First-principles data

[transition-state theory on optB88-vdW//r²SCAN+rVV10] amorphous SiO2 surface bearing 4.1 OH groups per nm², reaction O-H* + RuCp2 → O-Ru(C5H5)* + CpH (RuCp2 = bis(cyclopentadienyl)ruthenium) at a full inhibitor layer of (dimethylamino)trimethylsilane (bound by SiMe3(NMe2) + H* → SiC3H9* + C2H7N; 2.8 per nm²), 1.45 nm² surface unit cell, gas-phase pressure of 10 Pa (remark: not checked against measurements; one patch of a glass that a learned potential made; the slab has a lower form; with estimated vibrations): Arrhenius activation energy of the reaction from the adsorbed state (250 °C) = 3.73 eV, log10 of the rate constant of the reaction from the adsorbed state in s⁻¹ (250 °C) = -24.4, log10 of the reverse rate constant in s⁻¹ (250 °C) = 4.5, log10 of the reaction probability per collision (250 °C) = -34.9
[PBE0-D3(BJ) on r²SCAN+rVV10 geometries] a-SiBCN containing 8 at.% H (Si28B24N54C8H10 cell), reaction B-C + HF → B-F + H-C of one molecule with one B-C bond, for a single B–C bond of 1.61 Å chosen as representative, the attacked B having 2 N and 1 C nearest neighbours and the leaving C having 1 B and 3 Si, at 102°, 110° and 132° to the bond (remark: barely checked against measurements; the glass is a bond-switching model; this glass's gap and easiest reactions may be those of defects; probably about 0.2 eV too low, to judge by coupled cluster on molecules): transition-state energy (relative to the free gas and the empty glass) = 1.47 eV, activation barrier (from the molecule's lowest state beside the bond) = 2.12 eV
[harmonic transition-state theory on rev-vdW-DF2] the reaction Ru(Me-amd)2(CO)2* → Ru(Me-amd)(CO)2* + Me-amd* on Ru(0001) precovered with 5.0 H per nm², 1.59 nm² cell, Me-amd: N,N'-dimethylacetamidinate (remark: this method missed its lab check on clean surfaces' barriers; the search may have missed a lower arrangement of the layer; DFT didn't follow the whole path; may be too fast, as any rise to the separated fragments isn't counted): log10 of the forward rate constant in s⁻¹ (200 °C) = 11.5, log10 of the forward rate constant in s⁻¹ (300 °C) = 11.9, log10 of the forward rate constant in s⁻¹ (400 °C) = 12.2, log10 of the reaction probability per collision from the gas (300 °C, if the layer doesn't block it) = 0.0
[ωB97M-V//ωB97X-D3(BJ)] TaF5⁻ formation from gaseous TaF5(C2H4) by electron-induced dipolar dissociation with loss of C2H4⁺ (remark: not checked against measurements): thermochemical threshold energy at 0 K = 9.50 eV
[r²SCAN+rVV10] freestanding ZrO2 membrane with (100) faces and 6 cation layers, derived from the polar oIII polymorph (Pca2_1), c as the polar axis, lateral cell dimensions optimized, areas of the unrelaxed slab, no adsorbates (remark: not checked against measurements; the film left that phase as it relaxed, and what it became depends on the search): mean bond length in cation layer 1 (counted from the surface, mean of both faces) = 2.074 Å, mean bond length in cation layer 2 (counted from the surface, mean of both faces) = 2.126 Å, mean bond length in cation layer 3 (counted from the surface, mean of both faces) = 2.139 Å
[ωB97M-V//ωB97X-D3(BJ)] dissociative electron ionisation of an isolated VCl3(SH) molecule into VCl2(SH)⁺, atomic chlorine and 2 outgoing electrons (remark: not checked against measurements; the double hybrid and the other functionals disagree): thermochemical threshold energy at 0 K = 12.11 eV
[DFT (r2SCAN)] amorphous InGaZnO4 (cooled at 3 K/ps), O atom (bonded to 1 In, 1 Ga and 1 Zn; 3.14 Å from the defect) at an O vacancy holding one H (charge -1; as H on metal; the missing O was bonded to 2 Ga and 1 Zn; nearest metals Ga at 1.6 Å, Zn at 1.7 Å, Ga at 2.1 Å, Ga at 3.1 Å and Zn at 3.5 Å) (remark: such values missed their lab check; a learned potential made the glass; it may ionize in a larger cell; metals trap two of the electrons, and in HSE06 such forms are almost never as stable as charge +1): quadrupole coupling C_Q of ¹⁷O = -3.28 MHz, field-gradient asymmetry η = 0.89
[transition-state theory on r²SCAN+rVV10] Si(100)-(2×1):F with one F on each dimer atom, etch step F2(g) → F (on a further Si and a further Si) + F (on the site's own Si), with the surface's Si-Si parted (the first reaction of F2 near the Si-Si back bond of (*Si)2SiF2; once the site has reacted with 1 F2), 1.18 nm^2 surface supercell (remark: this method missed its lab check on barriers; another bond may react more easily; the saddle may be that of another motion): log10 of the rate of crossing the barrier in s⁻¹ (from the gas at 1 Torr, per free site, 25 °C) = 4.9, log10 of the rate of crossing the barrier in s⁻¹ (from the gas at 1 Torr, per free site, 250 °C) = 4.2, log10 of the rate of crossing the barrier in s⁻¹ (from the gas at 1 Torr, per free site, 600 °C) = 3.9
[PBE0-D3(BJ)] gaseous ZnF: Zn-F distance (centre to ligand) = 1.776 Å, intrinsic atomic orbital charge on the central Zn = 0.84 e, Bader charge on the central Zn = 0.71 e
[transition-state theory on r²SCAN+rVV10] OSG (SiCOH) with two methyl groups per three Si atoms (modeled as Si27C18O45H54), reaction Si-O + HF → Si-F + H-O of one molecule with one Si-O bond, one representative site, d(Si–O) = 1.63 Å, ∠Si–O–Si = 148°, attacked Si bound to 3 O + 1 C, leaving O to 2 Si (remark: not checked against measurements; the glass is a bond-switching model; the highest of 2 saddles; no tunnelling or back reaction): log10 of the prefactor in s⁻¹ (including the zero-point term, 900 °C) = 12.8
[CCSD(T)//ωB97X-D3(BJ)] abstraction Pt(CH3)2(CO)2(g) + H(g) → Pt(CH2)(CH3)(CO)2(g) + H2(g) (remark: the same calculation in ωB97M-V missed its lab check on activation energies; its basis overbinds saddles with such heavy atoms, so the barrier is probably too low): activation enthalpy at 298 K (from separated reactants, doublet path) = 28.3 kJ/mol
[rev-vdW-DF2 with HSE06 band edges] h-BN (P63/mmc), Sc on B's site, with the pure elements as reservoirs (remark: not converged with the cell's size; not checked against measurements): formation energy with Fermi level in mid gap = 2.50 eV, most stable charge with Fermi level in mid gap = 0.00 e